DFT (PBEsol) predicts that MgHg2Zn3Te6 (Pmm2) has a formation energy of -0.37 eV/atom.
DFT (PBEsol) gives Ni4InSn2Sb (I4/mmm, tetragonal) a formation energy of 0.07 eV/atom.
HSE06 hybrid DFT gives Cu3Au-type Ni3In (+5.4% shear deformation between [110] and [001]) a N(E) within ~0.2 eV of EF of 0.317 states/eV per atom, a spin polarisation near the Fermi level of -7.37 %, a largest atomic spin magnetic moment of 0.587 μB, a strain-induced change in total energy of 11.90 meV atom⁻¹ and a shearing stress of 5.134 GPa.
r2SCAN meta-GGA predicts that ZrZnPbAl (Pmmm, orthorhombic) ((001)-plane biaxial strain: -2.4%) has a volume of 19.2 Å^3/atom.
DFT (PBEsol) gives Mn3Fe3PdNi (C2/m) an a-axis length of 5.835 Å, a b lattice parameter of 8.062 Å, a c of 4.992 Å, a mass density of 8.666 g/cm³ and an average distance from each atom to its closest neighbor of 2.488 Å.
DFT-LDA gives CuMn2O4 (Fd-3m) (spins up-up-down-down) a net magnetic moment μ of 0.00 μ_B/atom.
HSE06 hybrid DFT predicts that CaCd2O3 (Cmmm) has a volume of 15.2 Å^3/atom.
r2SCAN+rVV10 gives MoPt2Se6 (C2/m) a ⟨d⟩ from the Mo site to its 6 NNs of 2.594 Å.